{"formula": "system of two uncharged Zr atoms in free space", "case": "lowest state identified, spin-unrestricted SCF", "xc": "scalar-relativistic r²SCAN", "expectation value of S² at a separation of 1.4 Å": 1.01, "expectation value of S² at a separation of 1.5 Å": 1.01, "expectation value of S² at a separation of 1.6 Å": 1.01, "expectation value of S² at a separation of 1.8 Å": 1.01, "expectation value of S² at a separation of 2 Å": 2.01, "expectation value of S² at a separation of 2.2 Å": 2.01}
{"formula": "low-density amorphous InGaZnO4 (5.53 g/cm³)", "case": "O atom (bonded to 2 Ga and 1 Zn; 2.62 Å from the defect) at interstitial H (charge -1; as H on metal; nearest metals Ga at 1.7 Å, Ga at 2.0 Å, Zn at 2.9 Å, Ga at 2.9 Å and Ga at 3.4 Å)", "xc": "LAK on r²SCAN geometries", "remark": "such values missed their lab check; a learned potential made the glass; usually not the lowest form at this charge; includes a lasting rearrangement of the glass", "C_Q(¹⁷O) [MHz]": 4.37}